Calculated properties

According to DFT (LDA), ZnCd2Al2Se6 (zinc cadmium aluminum selenide) (space group P1) (remark: doubtful: it includes the strain energy of another functional's geometry) has an E_f of -0.66 eV atom⁻¹. At the r2SCAN+SOC level, intermetallic Au2PdCuIn2 (space group P-4m2) shows an E_f of -0.16 eV atom⁻¹. According to DFT (PBEsol), CaSO4 (calcium sulphate) (space group I4_1/amd) has an E_f of -2.32 eV atom⁻¹. As measured, CaSO4 (anhydrite, Cmcm) has a formation enthalpy of -342.4 kcal/mol, or -2.475 eV/atom (298 K). At the DFT (r2SCAN) level, MnCrB2 (manganese chromium boride) (space group Amm2) shows an E_f of -0.44 eV atom⁻¹.